Calculated properties

- BaSnO2S (P4/mmm, #123), at 10 GPa: PBE cell length a 4.172 Å, lattice parameter c 4.854 Å, crystallographic density D_x 6.292 g cm⁻³, average nearest-neighbor distance 2.327 Å, shortest O nearest-neighbour distance 2.086 Å, maximum first-shell O–neighbour separation r_max 2.086 Å
- fcc Fe: PBE (remark: not the ground state) crystallographic density D_x 8.801 g cm⁻³, average nearest-neighbor distance 2.461 Å, cell length a 3.480 Å, average distance from the Fe site to its 12 nearest neighbors 2.461 Å [lab value: density 7.65 g/cm³ (γ, fcc, high-temperature phase), a = 3.64 Å (γ, fcc (A1), phase stable 909 to 1403 C)]
- SiSn (Imm2, #44): r2SCAN bulk elastic modulus 58 GPa
- Nb2TiVO8 (Cm, #8), +0.75% uniaxial deformation along [001]: LDA maximum first-shell Ti–neighbour separation r_max 2.300 Å, mean lateral strain ε_lat -0.223 %